Simulation summary

Compound & Symmetry & Method & Result \\
\hline
Zr$_3$Te$_2$ & I4/mmm & r2SCAN+rVV10 & mean atoms-in-molecules (AIM) basin volume for Zr 19.8 Å^3; mean atoms-in-molecules (AIM) basin volume for Te 34.3 Å^3 \\
Ti2Ni2Zn3 & R-3m & r2SCAN & mean atoms-in-molecules (AIM) basin volume for Ti 10.5 Å^3; mean atoms-in-molecules (AIM) basin volume for Ni 15.8 Å^3; mean atoms-in-molecules (AIM) basin volume for Zn 14.6 Å^3 \\
Zr$_4$NdPr$_3$O$_{14}$ & R$\bar{3}$m & r2SCAN & mean atoms-in-molecules (AIM) basin volume for Pr 17.0 Å^3; mean atoms-in-molecules (AIM) basin volume for Nd 16.5 Å^3; mean atoms-in-molecules (AIM) basin volume for Zr 10.1 Å^3; mean atoms-in-molecules (AIM) basin volume for O 14.5 Å^3 \\
WScBa$_2$O$_6$ & C2/m & r2SCAN+U & mean atoms-in-molecules (AIM) basin volume for Ba 22.8 Å^3; mean atoms-in-molecules (AIM) basin volume for Sc 8.3 Å^3; mean atoms-in-molecules (AIM) basin volume for W 9.3 Å^3; mean atoms-in-molecules (AIM) basin volume for O 13.7 Å^3 \\
AuYSrSe$_3$ & Cmcm & r2SCAN+rVV10 & mean atoms-in-molecules (AIM) basin volume for Sr 19.2 Å^3; mean atoms-in-molecules (AIM) basin volume for Y 14.9 Å^3; mean atoms-in-molecules (AIM) basin volume for Au 23.4 Å^3; mean atoms-in-molecules (AIM) basin volume for Se 30.8 Å^3 \\
C$_7$H$_9$BrCuN & C2/c & r2SCAN+rVV10 & mean atoms-in-molecules (AIM) basin volume for N 13.0 Å^3; mean atoms-in-molecules (AIM) basin volume for H 6.6 Å^3; mean atoms-in-molecules (AIM) basin volume for Cu 14.4 Å^3; mean atoms-in-molecules (AIM) basin volume for C 9.8 Å^3; mean atoms-in-molecules (AIM) basin volume for Br 33.5 Å^3 \\
TlSn2Cl6 & C2/m & r2SCAN+rVV10 & mean atoms-in-molecules (AIM) basin volume for Tl 31.1 Å^3; mean atoms-in-molecules (AIM) basin volume for Sn 22.1 Å^3; mean atoms-in-molecules (AIM) basin volume for Cl 32.6 Å^3 \\
CuSc$_3$C$_4$ & Immm & r2SCAN & mean atoms-in-molecules (AIM) basin volume for Sc 9.7 Å^3; mean atoms-in-molecules (AIM) basin volume for Cu 12.9 Å^3; mean atoms-in-molecules (AIM) basin volume for C 12.4 Å^3 \\
Au$_3$PtTi$_8$ & P4/mmm & r2SCAN & mean atoms-in-molecules (AIM) basin volume for Ti 12.9 Å^3; mean atoms-in-molecules (AIM) basin volume for Pt 22.8 Å^3; mean atoms-in-molecules (AIM) basin volume for Au 23.6 Å^3 \\
TaBi$_2$LiS$_6$ & R3 & r2SCAN & mean atoms-in-molecules (AIM) basin volume for Li 3.8 Å^3; mean atoms-in-molecules (AIM) basin volume for Bi 23.0 Å^3; mean atoms-in-molecules (AIM) basin volume for Ta 12.2 Å^3; mean atoms-in-molecules (AIM) basin volume for S 28.7 Å^3 \\
Co$_9$EuSi$_2$ & I4$_1$/amd & r2SCAN & mean atoms-in-molecules (AIM) basin volume for Eu 16.6 Å^3; mean atoms-in-molecules (AIM) basin volume for Co 12.1 Å^3; mean atoms-in-molecules (AIM) basin volume for Si 11.6 Å^3 \\
Ni$_4$HfMg$_3$ & P4/mmm & r2SCAN & mean atoms-in-molecules (AIM) basin volume for Mg 5.6 Å^3; mean atoms-in-molecules (AIM) basin volume for Hf 13.4 Å^3; mean atoms-in-molecules (AIM) basin volume for Ni 21.5 Å^3 \\
SbSBr & Pnma & r2SCAN+rVV10 & mean atoms-in-molecules (AIM) basin volume for Sb 21.7 Å^3; mean atoms-in-molecules (AIM) basin volume for S 25.5 Å^3; mean atoms-in-molecules (AIM) basin volume for Br 33.2 Å^3 \\
TbI$_3$O$_9$ & P2$_1$/c & r2SCAN & mean atoms-in-molecules (AIM) basin volume for Tb 13.6 Å^3; mean atoms-in-molecules (AIM) basin volume for I 16.4 Å^3; mean atoms-in-molecules (AIM) basin volume for O 15.0 Å^3 \\
ZnSc4N2S & P-6m2 & r2SCAN & mean atoms-in-molecules (AIM) basin volume for Zn 27.7 Å^3; mean atoms-in-molecules (AIM) basin volume for Sc 10.3 Å^3; mean atoms-in-molecules (AIM) basin volume for N 15.1 Å^3; mean atoms-in-molecules (AIM) basin volume for S 21.8 Å^3 \\
Bi$_2$Ba$_2$S$_5$ & C2/m & r2SCAN+rVV10 & mean atoms-in-molecules (AIM) basin volume for Ba 27.9 Å^3; mean atoms-in-molecules (AIM) basin volume for Bi 22.8 Å^3; mean atoms-in-molecules (AIM) basin volume for S 33.2 Å^3 \\
Au$_3$PdLa & P2$_1$/m & r2SCAN & mean atoms-in-molecules (AIM) basin volume for La 20.6 Å^3; mean atoms-in-molecules (AIM) basin volume for Pd 19.1 Å^3; mean atoms-in-molecules (AIM) basin volume for Au 21.4 Å^3 \\
C$_8$H$_6$Cl$_4$CuN$_4$ & P2$_1$/c & r2SCAN+rVV10 & mean atoms-in-molecules (AIM) basin volume for Cu 10.6 Å^3; mean atoms-in-molecules (AIM) basin volume for C 9.1 Å^3; mean atoms-in-molecules (AIM) basin volume for N 13.8 Å^3; mean atoms-in-molecules (AIM) basin volume for H 5.2 Å^3; mean atoms-in-molecules (AIM) basin volume for Cl 28.1 Å^3 \\
Zn$_3$PtNi$_2$La$_3$ & P$\bar{6}$2m & r2SCAN & mean atoms-in-molecules (AIM) basin volume for La 22.2 Å^3; mean atoms-in-molecules (AIM) basin volume for Ni 20.3 Å^3; mean atoms-in-molecules (AIM) basin volume for Pt 24.5 Å^3; mean atoms-in-molecules (AIM) basin volume for Zn 17.4 Å^3 \\
ZrBiSr$_2$O$_6$ & P2$_1$/c & r2SCAN & mean atoms-in-molecules (AIM) basin volume for Sr 16.7 Å^3; mean atoms-in-molecules (AIM) basin volume for Bi 14.9 Å^3; mean atoms-in-molecules (AIM) basin volume for Zr 10.1 Å^3; mean atoms-in-molecules (AIM) basin volume for O 14.8 Å^3 \\
Ga$_3$Pt$_4$Y$_2$ & Cmce & r2SCAN & mean atoms-in-molecules (AIM) basin volume for Y 14.5 Å^3; mean atoms-in-molecules (AIM) basin volume for Pt 23.1 Å^3; mean atoms-in-molecules (AIM) basin volume for Ga 13.0 Å^3 \\
BiLaSb & Cmce & r2SCAN+rVV10 & mean atoms-in-molecules (AIM) basin volume for La 24.1 Å^3; mean atoms-in-molecules (AIM) basin volume for Bi 34.0 Å^3; mean atoms-in-molecules (AIM) basin volume for Sb 37.7 Å^3 \\
PbCa$_4$S$_5$ & C2/m & r2SCAN & mean atoms-in-molecules (AIM) basin volume for Ca 13.5 Å^3; mean atoms-in-molecules (AIM) basin volume for Pb 23.7 Å^3; mean atoms-in-molecules (AIM) basin volume for S 32.3 Å^3 \\
AlV$_4$GeC$_2$ & P$\bar{6}$m2 & r2SCAN & mean atoms-in-molecules (AIM) basin volume for V 9.6 Å^3; mean atoms-in-molecules (AIM) basin volume for Al 17.0 Å^3; mean atoms-in-molecules (AIM) basin volume for Ge 17.8 Å^3; mean atoms-in-molecules (AIM) basin volume for C 10.6 Å^3 \\